1. tetragonal Ti2TaAl (space group I4/mmm): r2SCAN bulk modulus 140 GPa
2. YHf2N4 (space group I-42d): r2SCAN E_f -1.54 eV atom⁻¹